First-principles data

hexagonal zinc oxide in P63mc, No. 186, wurtzite-type, sheared along [-1-123] on (11-22) with the remaining stresses relaxed to zero by RPBE => shear component of the Cauchy stress at an imposed shear strain of 1.4% 0.65 GPa, shear component of the Cauchy stress at an imposed shear strain of 3.5% 1.63 GPa, shear component of the Cauchy stress at an imposed shear strain of 7% 3.17 GPa, shear component of the Cauchy stress at an imposed shear strain of 10.5% 4.59 GPa, shear component of the Cauchy stress at an imposed shear strain of 14% 5.83 GPa, shear component of the Cauchy stress at an imposed shear strain of 17.5% 6.83 GPa
cubic germanium in Fd-3m, No. 227, [11-2] shear on (111) at fixed hydrostatic p = 8 GPa, other σ_ij relaxed, σ and ε taken with respect to the unsheared state at p by r²SCAN => shear component of the Cauchy stress at an imposed shear strain of 1.4% 0.69 GPa, shear component of the Cauchy stress at an imposed shear strain of 3.5% 1.66 GPa, shear component of the Cauchy stress at an imposed shear strain of 7% 3.10 GPa, shear component of the Cauchy stress at an imposed shear strain of 10.5% 4.20 GPa, shear component of the Cauchy stress at an imposed shear strain of 14% 4.94 GPa, shear component of the Cauchy stress at an imposed shear strain of 17.5% 5.37 GPa
cubic carbon in Fd-3m, No. 227, pure shear stress on the (110) plane in the [001] direction by r²SCAN => shear component of the Cauchy stress at an imposed shear strain of 1.4% 8.26 GPa, shear component of the Cauchy stress at an imposed shear strain of 3.5% 20.6 GPa, shear component of the Cauchy stress at an imposed shear strain of 7% 40.5 GPa, shear component of the Cauchy stress at an imposed shear strain of 10.5% 59.2 GPa, shear component of the Cauchy stress at an imposed shear strain of 14% 75.6 GPa, shear component of the Cauchy stress at an imposed shear strain of 17.5% 87.5 GPa
cubic titanium nitride in Fm-3m, No. 225, pure shear stress on the (001) plane in the [110] direction by GGA-PBEsol => shear component of the Cauchy stress at an imposed shear strain of 1.4% 2.47 GPa, shear component of the Cauchy stress at an imposed shear strain of 3.5% 6.12 GPa, shear component of the Cauchy stress at an imposed shear strain of 7% 12.0 GPa, shear component of the Cauchy stress at an imposed shear strain of 10.5% 17.7 GPa, shear component of the Cauchy stress at an imposed shear strain of 14% 23.3 GPa, shear component of the Cauchy stress at an imposed shear strain of 17.5% 28.3 GPa
AlN in P63mc, ordered alloy with C on 1 of 8 N sites, wurtzite structure, neutral Al8N7C cell of symmetry Cm, in shear on (10-10) along [-12-10], other stresses relaxed by GGA-PBEsol (remark: the magnetic moment jumps along the path; the cell distorts with no load, and only one orientation of that was followed) => shear component of the Cauchy stress at an imposed shear strain of 1.4% 1.17 GPa, shear component of the Cauchy stress at an imposed shear strain of 3.5% 2.79 GPa, shear component of the Cauchy stress at an imposed shear strain of 7% 5.00 GPa, shear component of the Cauchy stress at an imposed shear strain of 10.5% 8.02 GPa, shear component of the Cauchy stress at an imposed shear strain of 14% 10.7 GPa, shear component of the Cauchy stress at an imposed shear strain of 17.5% 12.7 GPa
cubic iridium in Fm-3m, No. 225, [11-2] shear on (111) at fixed hydrostatic p = 8 GPa, other σ_ij relaxed, σ and ε taken with respect to the unsheared state at p by r²SCAN (remark: past the first instability in r2SCAN) => shear component of the Cauchy stress at an imposed shear strain of 12.2% 20.7 GPa, shear component of the Cauchy stress at an imposed shear strain of 14% 21.5 GPa, shear component of the Cauchy stress at an imposed shear strain of 15.2% 21.6 GPa, shear component of the Cauchy stress at an imposed shear strain of 17.5% 21.1 GPa, shear component of the Cauchy stress at an imposed shear strain of 21% 16.8 GPa
cubic gallium arsenide in F-43m, No. 216, pure shear stress on the (111) plane in the [11-2] direction by r²SCAN => shear component of the Cauchy stress at an imposed shear strain of 1.4% 0.53 GPa, shear component of the Cauchy stress at an imposed shear strain of 3.5% 1.31 GPa, shear component of the Cauchy stress at an imposed shear strain of 7% 2.45 GPa, shear component of the Cauchy stress at an imposed shear strain of 10.5% 3.43 GPa, shear component of the Cauchy stress at an imposed shear strain of 14% 4.26 GPa, shear component of the Cauchy stress at an imposed shear strain of 17.5% 4.94 GPa
tetragonal tungsten disilicide in I4/mmm, No. 139, C11b crystal, shear plane (013), shear direction [100], cell otherwise free to relax by r²SCAN => shear component of the Cauchy stress at an imposed shear strain of 1.4% 3.08 GPa, shear component of the Cauchy stress at an imposed shear strain of 3.5% 7.64 GPa, shear component of the Cauchy stress at an imposed shear strain of 7% 14.9 GPa, shear component of the Cauchy stress at an imposed shear strain of 10.5% 21.3 GPa, shear component of the Cauchy stress at an imposed shear strain of 14% 26.4 GPa, shear component of the Cauchy stress at an imposed shear strain of 17.5% 29.9 GPa
orthorhombic nickel monosilicide in Pnma, No. 62, MnP-type phase, lattice parameters b < a < c, shear deformation in the (101)[010] system with relaxation of the other stresses by RPBE (remark: not well converged with the k-mesh, so an early peak may not be real) => shear component of the Cauchy stress at an imposed shear strain of 1.4% 1.54 GPa, shear component of the Cauchy stress at an imposed shear strain of 3.5% 3.83 GPa, shear component of the Cauchy stress at an imposed shear strain of 7% 7.42 GPa, shear component of the Cauchy stress at an imposed shear strain of 8.8% 8.97 GPa, shear component of the Cauchy stress at an imposed shear strain of 9.6% 9.60 GPa, shear component of the Cauchy stress at an imposed shear strain of 10.5% 9.72 GPa
hexagonal tantalum nitride in P-6m2, No. 187, WC structure, sheared on (0001) along [1-100] with a constant superimposed hydrostatic tensile stress of 2 GPa, otherwise relaxed, stress and strain measured from the prestressed state by r²SCAN => shear component of the Cauchy stress at an imposed shear strain of 1.4% 3.44 GPa, shear component of the Cauchy stress at an imposed shear strain of 3.5% 8.54 GPa, shear component of the Cauchy stress at an imposed shear strain of 7% 16.6 GPa, shear component of the Cauchy stress at an imposed shear strain of 10.5% 23.6 GPa, shear component of the Cauchy stress at an imposed shear strain of 12.2% 26.0 GPa, shear component of the Cauchy stress at an imposed shear strain of 14% 27.7 GPa
cubic rhodium in Fm-3m, No. 225, pure shear stress on the (110) plane in the [001] direction by r²SCAN (remark: run without spin, though a magnetic state lies lower at the highest stress) => shear component of the Cauchy stress at an imposed shear strain of 1.4% 2.77 GPa, shear component of the Cauchy stress at an imposed shear strain of 3.5% 6.88 GPa, shear component of the Cauchy stress at an imposed shear strain of 7% 13.4 GPa, shear component of the Cauchy stress at an imposed shear strain of 10.5% 19.3 GPa
cubic silicon in Fd-3m, No. 227, pure shear stress on the (001) plane in the [100] direction by r²SCAN (remark: past the first instability in r2SCAN) => shear component of the Cauchy stress at an imposed shear strain of 24.5% 14.8 GPa, shear component of the Cauchy stress at an imposed shear strain of 25.6% 14.9 GPa, shear component of the Cauchy stress at an imposed shear strain of 28% 14.7 GPa, shear component of the Cauchy stress at an imposed shear strain of 31.5% 12.8 GPa
cubic silicon carbide in F-43m, No. 216, pure shear stress on the (111) plane in the [-1-12] direction by GGA-PBEsol => shear component of the Cauchy stress at an imposed shear strain of 1.4% 2.15 GPa, shear component of the Cauchy stress at an imposed shear strain of 3.5% 5.57 GPa, shear component of the Cauchy stress at an imposed shear strain of 7% 11.7 GPa, shear component of the Cauchy stress at an imposed shear strain of 10.5% 18.2 GPa, shear component of the Cauchy stress at an imposed shear strain of 14% 25.1 GPa, shear component of the Cauchy stress at an imposed shear strain of 17.5% 31.9 GPa
CeO2 in Fm-3m, fluorite-type structure, in shear on (111) along [11-2], other stresses relaxed by r²SCAN => shear component of the Cauchy stress at an imposed shear strain of 1.4% 1.23 GPa, shear component of the Cauchy stress at an imposed shear strain of 3.5% 3.03 GPa, shear component of the Cauchy stress at an imposed shear strain of 7% 5.85 GPa, shear component of the Cauchy stress at an imposed shear strain of 10.5% 8.41 GPa, shear component of the Cauchy stress at an imposed shear strain of 14% 10.7 GPa, shear component of the Cauchy stress at an imposed shear strain of 17.5% 12.6 GPa
cubic tungsten in Im-3m, No. 229, pure shear stress on the (123) plane in the [-1-11] direction by r²SCAN => shear component of the Cauchy stress at an imposed shear strain of 1.4% 2.41 GPa, shear component of the Cauchy stress at an imposed shear strain of 3.5% 5.84 GPa, shear component of the Cauchy stress at an imposed shear strain of 7% 11.0 GPa, shear component of the Cauchy stress at an imposed shear strain of 10.5% 15.2 GPa, shear component of the Cauchy stress at an imposed shear strain of 14% 18.0 GPa, shear component of the Cauchy stress at an imposed shear strain of 17.5% 18.9 GPa
Si3N4 in P63/m, β-Si3N4-type structure, in shear on (11-20) along [0001], other stresses relaxed by r²SCAN => shear component of the Cauchy stress at an imposed shear strain of 1.4% 1.54 GPa, shear component of the Cauchy stress at an imposed shear strain of 3.5% 3.84 GPa, shear component of the Cauchy stress at an imposed shear strain of 7% 7.58 GPa, shear component of the Cauchy stress at an imposed shear strain of 10.5% 11.1 GPa, shear component of the Cauchy stress at an imposed shear strain of 14% 14.5 GPa, shear component of the Cauchy stress at an imposed shear strain of 17.5% 17.6 GPa
cubic magnesium oxide in Fm-3m, No. 225, pure shear stress on the (001) plane in the [100] direction by RPBE => shear component of the Cauchy stress at an imposed shear strain of 1.4% 1.94 GPa, shear component of the Cauchy stress at an imposed shear strain of 3.5% 4.83 GPa, shear component of the Cauchy stress at an imposed shear strain of 7% 9.57 GPa, shear component of the Cauchy stress at an imposed shear strain of 10.5% 14.1 GPa, shear component of the Cauchy stress at an imposed shear strain of 14% 18.2 GPa, shear component of the Cauchy stress at an imposed shear strain of 17.5% 21.5 GPa
cubic silver in Fm-3m, No. 225, pure shear stress on the (110) plane in the [1-10] direction by RPBE (remark: so low a stress is rough, and there may be a later peak) => shear component of the Cauchy stress at an imposed shear strain of 1.4% 0.17 GPa, shear component of the Cauchy stress at an imposed shear strain of 3.5% 0.42 GPa, shear component of the Cauchy stress at an imposed shear strain of 7% 0.78 GPa, shear component of the Cauchy stress at an imposed shear strain of 10.5% 1.04 GPa, shear component of the Cauchy stress at an imposed shear strain of 12.2% 1.11 GPa, shear component of the Cauchy stress at an imposed shear strain of 14% 1.13 GPa
cubic aluminum in Fm-3m, No. 225, pure shear stress on the (110) plane in the [1-10] direction by r²SCAN => shear component of the Cauchy stress at an imposed shear strain of 1.4% 0.53 GPa, shear component of the Cauchy stress at an imposed shear strain of 3.5% 1.34 GPa, shear component of the Cauchy stress at an imposed shear strain of 7% 2.67 GPa, shear component of the Cauchy stress at an imposed shear strain of 10.5% 3.82 GPa, shear component of the Cauchy stress at an imposed shear strain of 14% 4.79 GPa, shear component of the Cauchy stress at an imposed shear strain of 17.5% 5.77 GPa
ZrB2 in P6/mmm, AlB2-type structure, in shear on (0001) along [1-100], other stresses relaxed by RPBE (remark: past the first instability in r2SCAN) => shear component of the Cauchy stress at an imposed shear strain of 24.5% 38.9 GPa, shear component of the Cauchy stress at an imposed shear strain of 28% 39.2 GPa, shear component of the Cauchy stress at an imposed shear strain of 31.5% 38.0 GPa
tetragonal molybdenum disilicide in I4/mmm, No. 139, C11b-type, stress-relaxed (110)[1-11] shear, constant hydrostatic P = 4 GPa, stress and strain referenced to the unsheared crystal at P by RPBE => shear component of the Cauchy stress at an imposed shear strain of 1.4% 2.56 GPa, shear component of the Cauchy stress at an imposed shear strain of 3.5% 6.35 GPa, shear component of the Cauchy stress at an imposed shear strain of 7% 12.3 GPa, shear component of the Cauchy stress at an imposed shear strain of 10.5% 17.7 GPa, shear component of the Cauchy stress at an imposed shear strain of 14% 22.1 GPa, shear component of the Cauchy stress at an imposed shear strain of 17.5% 25.5 GPa
trigonal silica in P3121, No. 152, α-quartz phase, sheared on the (0001) plane in the [-12-10] direction, remaining stresses relaxed to zero by GGA-PBEsol (remark: the indices depend on the axes' setting, which may be turned 180° about c from the usual one; past the first instability in r2SCAN) => shear component of the Cauchy stress at an imposed shear strain of 14% 6.50 GPa, shear component of the Cauchy stress at an imposed shear strain of 17.5% 8.53 GPa, shear component of the Cauchy stress at an imposed shear strain of 17.9% 8.78 GPa
cubic aluminum arsenide in F-43m, No. 216, pure shear stress on the (111) plane in the [11-2] direction by GGA-PBEsol => shear component of the Cauchy stress at an imposed shear strain of 21% 4.23 GPa, shear component of the Cauchy stress at an imposed shear strain of 24.5% 4.53 GPa, shear component of the Cauchy stress at an imposed shear strain of 28% 4.71 GPa, shear component of the Cauchy stress at an imposed shear strain of 31.5% 4.74 GPa, shear component of the Cauchy stress at an imposed shear strain of 35% 4.72 GPa, shear component of the Cauchy stress at an imposed shear strain of 38.5% 4.57 GPa
Pt in Fm-3m, in shear on (111) along [-1-12], other stresses relaxed by r²SCAN (remark: a lower, probably false magnetic state was set aside; sensitive to the electronic smearing; past the first instability in r2SCAN) => shear component of the Cauchy stress at an imposed shear strain of 7% 3.06 GPa, shear component of the Cauchy stress at an imposed shear strain of 10.5% 3.68 GPa, shear component of the Cauchy stress at an imposed shear strain of 12.2% 3.91 GPa, shear component of the Cauchy stress at an imposed shear strain of 14% 4.05 GPa, shear component of the Cauchy stress at an imposed shear strain of 15.8% 4.01 GPa, shear component of the Cauchy stress at an imposed shear strain of 17.5% 3.82 GPa